Computed values

At the r²SCAN+rVV10 level, a surface Hf atom (bonded to 6 O, and to Cl of the adsorbate; 1.3 Å below the adsorbate-free surface's top heavy atom; one of 2 alike) beside intact adsorbed BCl3 on bare (-111) surface of monoclinic HfO2 (adsorption density 0.76 nm⁻²) shows a length of the shortest hafnium–oxygen bond of 2.08 Å, a Hf-O bond length (max) of 2.18 Å and a Hf(surface)-Cl(adsorbate) bond distance of 2.71 Å.
According to r²SCAN+rVV10//rev-vdW-DF2, the reaction Ru(CH2CHCHCH2)(PhEt)(g) + 12 (CH3)2NNH2(g) → Ru(s) + 12 CH3NCH2(g) + 12 HCN(g) + 20 H2(g) (PhEt: ethylbenzene) (remark: this method missed its lab check, putting depositions too far uphill) has a ΔE_elec of reaction of 25.29 eV, a reaction free energy at 200 °C with each gas at 1 bar of -2.11 eV, a reaction free energy at 300 °C with each gas at 1 bar of -6.60 eV and a reaction free energy at 400 °C with each gas at 1 bar of -11.16 eV.
According to B2GP-PLYP-D3(BJ)//ωB97X-D3(BJ), the gas-phase ion-pair formation e⁻ + In(allyl)2 → In(allyl)⁺ + allyl⁻ + e⁻ (remark: not checked against measurements) has a reaction threshold energy from thermochemistry at 0 K of 6.66 eV.
According to ωB97M-V//ωB97X-D3(BJ), the gas-phase ion-pair formation e⁻ + Ru(allyl)I(CO)2 → RuI(CO)2⁻ + allyl⁺ + e⁻ (remark: not checked against measurements) has a reaction threshold energy from thermochemistry at 0 K of 7.87 eV.
According to harmonic transition-state theory on optB88-vdW//rev-vdW-DF2, the reaction NH* + O* → OH* + N* on Si-terminated C49-TiSi2(021) (axes a < c < b) (remark: the same calculation in rev-vdW-DF2 missed its lab check on barriers; the barrier may be too low, as DFT didn't follow the whole path) has a log10 of the forward rate constant in s⁻¹ at 200 °C, per site at unit coverages of 1.3, a log10 of the forward rate constant in s⁻¹ at 300 °C, per site at unit coverages of 3.4, a log10 of the forward rate constant in s⁻¹ at 400 °C, per site at unit coverages of 4.8 and a log10 of the backward rate constant in site⁻¹ s⁻¹ at 300 °C and unit coverages of 6.4.
According to LDA on r²SCAN geometries, slip by 1/2[1-10] on (111) in InSb [F-43m] (in the shuffle set) (remark: not checked against measurements) has an unstable stacking fault energy γ_usf with in-plane relaxation also allowed of 568 mJ/m².
According to PBEsol ΔSCF on r²SCAN geometries, B on N's site in BN [F-43m] (charge -2, atom: B with 4 B at 1.58 Å, part of the defect) (remark: such values missed their lab check, which had only other elements) has a B 1s core-electron binding energy shift (ΔCEBE) relative to the pristine lattice of -9.61 eV.
According to r²SCAN, interstitial F in amorphous In-Ga-Zn oxide (In:Ga:Zn = 1:3:2) (charge -1, as a fluoride ion, with F bonded to In at 2.24 Å, Ga at 2.26 Å) (remark: a learned potential made the glass) has a wavenumber of the highest harmonic normal mode of the defect in a frozen host of 286 cm⁻¹ and an AIM charge q(F) of that atom of -0.82 e.
According to r²SCAN+rVV10, the reaction Si-N + H2O → Si-OH + H-N of one molecule with one Si-N bond in Si2N2O (amorphous) (molecular precursor state for attack at Si bonded to 4 N, leaving N bonded to 3 Si at 89° and 156° to the target bond, a single 1.88 Å bond selected for low TS energy) (remark: a learned potential made the glass) has a q_Bader(attacked Si) of 3.10 e, a net atomic charge of the leaving N from Bader analysis of -2.26 e, a partial charge (Bader) on the molecule's O of -1.45 e and a transferred-H Bader charge of 0.68 e.
According to scalar-relativistic r²SCAN, an isolated pair of neutral Mo and Ba atoms (lowest electronic state found) has a highest occupied orbital eigenvalue εH at 1.4 Å of -3.96 eV, a highest occupied orbital eigenvalue εH at 1.5 Å of -4.10 eV, a highest occupied orbital eigenvalue εH at 1.6 Å of -3.85 eV, a highest occupied orbital eigenvalue εH at 1.8 Å of -3.49 eV, a highest occupied orbital eigenvalue εH at 2 Å of -3.23 eV and a highest occupied orbital eigenvalue εH at 2.2 Å of -2.80 eV.
According to RPBE//r²SCAN+rVV10, Cl-covered Cu(111) at a coverage of 6.1 Cl atoms/nm², starting from the clean surface (0.66 nm^2 surface supercell) (remark: r2SCAN+rVV10 missed its lab check on level shifts) has a work function of 5.12 eV and a ΔWF vs. unmodified surface of 0.46 eV.
At the PBEsol on HSE06 geometries level, a N-on-O substitution (N(O)) in hafnon (HfSiO4) (charge +3, spin 1, about C1 symmetry, nucleus: N with 1 O at 1.29 Å and 2 Hf at 2.52 to 2.89 Å, part of the defect and with the most spin) (remark: this charge is never the stable one; a lower, rearranged state exists) shows a ¹⁴N isotropic hyperfine coupling constant of 20.3 MHz, an axial part b of the ¹⁴N hyperfine interaction (A∥ = a_iso + 2b) of -19.6 MHz, a ¹⁴N nuclear quadrupole coupling constant of 2.71 MHz and a N↑ − N↓ in the atom's Voronoi cell of 1.387 electrons.
At the ωB97X-D3(BJ) level, gaseous TaI5⁻ (doublet, anion of: tantalum pentaiodide) shows a shortest Ta–I bond length (central atom to ligand) of 2.649 Å, a maximum centre-to-ligand Ta–I distance of 2.720 Å, a smallest I–Ta–I bond angle of 89 ° and a largest ∠I–Ta–I of 178 °.
At the a collision-limit estimate on CCSD(T)//PBE0-D3(BJ) level, the gas-phase reaction GaBr3(AsH3) → GaBr3 + AsH3 (remark: not checked against measurements) shows an upper-bound log10 k(p→∞) at 200 °C, with k in s⁻¹ of 12.0 and an upper-bound log10 k(p→∞) at 300 °C, with k in s⁻¹ of 12.9.
According to r²SCAN+rVV10, Pt(MeCp)Me3 adsorbed on bare InP(110) (coverage 0.68 per nm², intact) (remark: this method missed its lab check; partly dissociated, with a bond stretched by over 18%) has a binding energy to the surface (negative if bound) of -1.30 eV.
At the ωB97X-V level, the gas-phase adduct of Ni(CO)3 with CH3CH2I preceding oxidative addition to form Ni(C2H5)I(CO)3 (spin multiplicity 1) shows a carbon–iodine distance for the bond that the reaction cleaves of 2.14 Å, a C–I Mayer BO (bond cleaved in the reaction) of 1.01, a Ni-C bond distance (bond that forms during the reaction) of 3.69 Å, a nickel-carbon bond order from Mayer analysis for the bond that the reaction forms of 0.00, a Ni-I bond distance (bond that forms during the reaction) of 2.66 Å and a nickel-iodine bond order from Mayer analysis for the bond that the reaction forms of 0.40.
At the HSE06-D3(BJ)//r²SCAN+rVV10 level, the etch step *InCl2 + Cl2(g) → *InCl2-Cl + Cl (on 1 As and 1 In) (Cl2 splitting its Cl-Cl bond; once the site has reacted with 2 Cl2) on clean In0.5Ga0.5As(110) surface (1.46 nm^2 surface supercell) (remark: not checked against measurements; a barrierless path may exist; a lower path may exist; a surface atom is also pulled from its site; the alloy is an ordered stand-in; the reacting atom has left the lattice; the saddle may be that of another motion) shows a reverse barrier of 1.31 eV.
At the scalar-relativistic CCSD(T) level, an isolated neutral Ti–Re atom pair (CM-frame energies, classical scattering off the repulsive wall of the lowest electronic state found) (remark: not checked against measurements; a point of its curve is missing; less sure, as one determinant describes the pair poorly) shows a diffusion cross section at 100 eV of 3.89 Å², a diffusion cross section at 300 eV of 2.58 Å², a diffusion cross section at 1000 eV of 1.50 Å² and a diffusion cross section at 3000 eV of 0.805 Å².
According to HSE06 on r²SCAN+rVV10 geometries, Y-substituted wurtzite Al0.75Sc0.25N (8.33% cation-site substitution) (film orientation (0001), biaxial strain 0%, one Al32Sc12Y4N48 SQS, switching path: uniform, via layered hexagonal) (remark: not checked against measurements) has a ΔEsw (switching barrier) of 270.7 meV per formula unit.
According to r²SCAN, a Sb-on-Al substitution (Sb(Al)) in B3 AlP (charge-neutral) has an interatomic separation r(Sb-P) for the 4 P atoms closest to Sb of 2.66 Å and a k_stretch(Sb–P) for the 4 nearest P atoms of 4.5 eV/Å².
At the B3LYP-D4/C-PCM with no outer waters level, [Ir(OH)2(H2O)4]²⁺(aq) (S = 1/2 state in an octahedral environment) shows a largest harmonic vibrational wave number ν̃ of 3768 cm⁻¹.
At the r²SCAN-D4//ωB97X-D3(BJ) level, gaseous WO2(NH2) (name: amidodioxotungsten) (remark: not checked against measurements) shows a vertical IP of 9.24 eV, an adiabatic ionization energy of 8.58 eV, a vertical EA of 1.49 eV, an AEA of 1.63 eV and a VDE of the anion of 1.72 eV.
According to transition-state theory on ωB97M-V//PBE0-D3(BJ), the gas-phase reaction ZnH(NEt2) → Zn + HNEt2 (remark: not checked against measurements; spin-contaminated) has a base-10 logarithm of the high-pressure limiting rate constant (in s⁻¹) at 200 °C of -16.1, a base-10 logarithm of the high-pressure limiting rate constant (in s⁻¹) at 300 °C of -10.9 and a base-10 logarithm of the high-pressure limiting rate constant (in s⁻¹) at 400 °C of -7.3.
At the r²SCAN+rVV10 level, the band of the symmetric Si-H stretch of SiH3 bonded to Ge (2 modes per cell) at the reacting site after the step Si2H6(g) → SiH3* + SiH3* (at the two atoms of one dimer (bare Ge and bare Ge)) on Ge(001)-(2×1) surface terminated with hydrogen except at the reaction site (supercell cross-section 2.6 nm²) (remark: the product may have lower forms) shows a d_avg of the bonds involved in the stretching mode of 1.485 Å and a k∥ (Cartesian, interatomic, along the bond) of 16.7 eV/Å².